DFT results

At the PBE level, Ti4Ni3P8 [P-4m2] ((001) in-plane biaxial strain of -2.4%) shows a volume per atom of 13 Å³/atom.

According to PBE, TaNbCo6 [P4/mmm] has a volume per atom of 12 Å³/atom.